| Crystal | Symmetry | System | Method | Redness a* less yellowness b* |
|---|---|---|---|---|
| Zr3In | Pm-3m | - | r²SCAN | -4.1 |
| Hf4MoN4 | I4/m | - | r²SCAN | -5.8 |
| tetragonal Hf4TiN4 | I4/m | - | r²SCAN | -7.3 |
| monoclinic Sc3ZrO | Cm | - | r²SCAN | -2.5 |
| orthorhombic Zr5Bi | Cmmm | - | r²SCAN | 0.2 |
| orthorhombic ScTiN | Pmc2_1 | - | r²SCAN | -2.9 |
| orthorhombic V4W3Al | Pmmm | wavelength: 633, thickness: 10 | PBEsol | -2.5 |
| Fe9Co7 | Pm-3m | - | r²SCAN | 1.6 |
| CsCl-type YSb | Pm-3m | - | r²SCAN | 1.8 |
| Sc2Ti2N3 | C2/m | - | r²SCAN | -9.9 |
| tetragonal Zr5AlSn2 | I4/mcm | - | r²SCAN | -0.6 |
| monoclinic Y4GaTe3 | P2/c | - | r2SCAN+rVV10 | -7.1 |